Formula  Space group  Case  Functional  Remark  Result
C18H22As2O4  P-1  -  rVV10  -  effective mass of electrons 2.84 m₀
hexagonal U2Co3Si  P63/mmc  +3.6% (0001) biaxial strain  DFT (PBEsol)  -  net spin moment 0.17 Bohr magnetons per atom
orthorhombic SrCaPb  Pnma  -  DFT-LDA  doubtful: the gap is so narrow that the bands may be inverted  effective mass of electrons 0.13 m₀
tetragonal FeAu  P4/mmm  -  r2SCAN+SOC  -  net spin moment 1.55 Bohr magnetons per atom
trigonal Co3CuSn4  P3m1  -  rVV10  doubtful: it relaxed to a cell whose proportions differ from the given one's by over 8%  formation enthalpy 0.31 eV/atom
hexagonal NbMoN2  P-6m2  -  DFT (PBEsol)  -  Debye temperature (elastic) 729.2 K
monoclinic HfTiS4  C2/m  -  BEEF-vdW  -  hole eff. mass (directional harmonic avg.) 0.314 m₀
orthorhombic In5AlAs4Sb2  Pmm2  -  MVS  -  theoretical lowest direct bandgap 1.173 eV
orthorhombic Pt10CdIn  Cmmm  +1.6% (001) biaxial strain  r2SCAN-L  -  theoretical band gap 0.00 eV
orthorhombic Mg2Ni2Al  Immm  -  DFT-LDA  -  N(E) within ~0.2 eV of E_F 0.439 states/eV per atom
monoclinic NaIn2GaI4  P2/m  -  DFT (PBEsol)  -  cell volume per atom 36.3 A^3/atom
cubic LuNi4Cu3O12  Im-3  -  SevenNet-0 (machine-learned potential)  -  bulk elastic modulus 125 GPa
monoclinic Ga4Al3InAs6Bi2  Cm  -  HSE12  -  theoretical band gap 0.74 eV
Li2PbGeS3Se  Cmm2  Cm order with 44% unlike pairs  hybrid DFT (HSE06)  -  theoretical band gap 2.61 eV
orthorhombic TaRh6Al5  Cmmm  -  DFT (PBEsol)  -  N(E) within ~0.4 eV of E_F 0.578 states/eV per atom
trigonal LiInPb2O6  P-31m  -  PBEsol+D3(BJ)  -  N(E) within ~0.2 eV of E_F 0.614 states/eV per atom
tetragonal MgHgZn2S4  I-42m  -  hybrid DFT (HSE06)  -  formation enthalpy -0.90 eV/atom
PtSn2Nb2S10  P-3m1  -  rev-vdW-DF2  -  ρ 5.032 g/cm3; mean NN distance 2.506 Å; length of lattice vector a 3.534 Å; lattice parameter c 28.65 Å; average Nb-site bond length (6 nearest neighbors) 2.514 Å
monoclinic Ag5Au2  C2/m  -  SCAN+rVV10  -  N(E) within ~0.2 eV of E_F 0.264 states/eV per atom
Mg2SiSe4  P-3m1  -  SOGGA  -  formation enthalpy -0.85 eV/atom
In2AlGaS4  C2  at 6 GPa  PET-OMat-S (machine-learned potential)  doubtful: the cell's symmetry or starting geometry may have kept it from a lower structure  cell volume per atom 20.6 A^3/atom
orthorhombic MgZn5S6  C222  [001] axis strained uniaxially by -1%  PET-OMAD-S+D3(BJ) (machine-learned potential)  -  cell volume per atom 19.1 A^3/atom
hexagonal Ni6ZnGe  P-6m2  cell parameters taken from Ni6ZnSn  PBEsol+DMFT  -  theoretical band gap 0.00 eV
cubic PuCo2  Fd-3m  -  PBEsol+SOC  doubtful  N(E) within ~0.2 eV of E_F 3.187 states/eV per atom; largest local spin magnetic moment μ_spin 0.004 Bohr magnetons
cubic CuIrCoSn  F-43m  -  DFT (PBEsol)  -  ρ 13.04 g/cm3; mean NN distance 2.617 Å; length of lattice vector a 6.044 Å; average Cu-site bond length (8 nearest neighbors) 2.617 Å
tetragonal Sr2Pt3CdSb4  P-4m2  -  DFT (r2SCAN)  -  formation enthalpy -0.77 eV/atom
L12 AgCu3  -  -  hybrid DFT (HSE06)  -  N(E) within ~0.2 eV of E_F 0.263 states/eV per atom
tetragonal YTiZrIr2  I-4m2  -  DFT (PBEsol)  without LO-TO splitting  ω_max(Γ) 276 cm-1
tetragonal FeSbO4  I41md  spin-unpolarized  DFT (r2SCAN)  doubtful  ΔE relative to the FM-initialized calculation 665.6 meV per Fe atom
cubic Sc4C3  I-43d  +0.5% (001) biaxial strain  DFT (PBEsol)  -  ΔE vs. the undeformed cell 0.473 meV/atom; average in-plane normal stress (+ tensile, − compressive) 1.293 GPa
tetragonal Ir5CoAl4  P4/mmm  -  SOGGA11  -  net spin moment 0.27 Bohr magnetons per atom
monoclinic Ru2Nb2C3  C2/m  +1% (010) biaxial strain  DFT-LDA  -  theoretical band gap 0.00 eV